Simulation summary

amorphous InGaZnO4 of low density (5.24 g/cm³), O atom (bonded to 2 Ga and 2 Zn; 3.34 Å from the defect) at an O vacancy (charge +2; the missing O was bonded to 2 Ga and 1 Zn; nearest metals Ga at 1.8 Å, Ga at 2.0 Å, Zn at 2.3 Å, Zn at 3.0 Å and Zn at 3.7 Å) by r2SCAN meta-GGA (remark: such values missed their lab check; a learned potential made the glass; includes a lasting rearrangement of the glass) -> quadrupole coupling C_Q of ¹⁷O 3.74 MHz, field-gradient asymmetry η 0.27
α-cristobalite SiO2(101) with 4.9 single silanols per nm², surface O atom (bonded to Si; accepting an H bond from N, accepting an H bond from O; 0.4 Å below the adsorbate-free surface's top heavy atom) beside reacted Sn(iPr)(NMe2)3 (turned into C9H27N3Sn (with H2 from the slab, on O)), coverage 0.61 per nm² by r2SCAN on r2SCAN+rVV10 geometries (remark: other products may be lower) -> Bader charge of O (ground state) -1.54 e, Bader charge of O (with the core hole, counting its charge) -0.86 e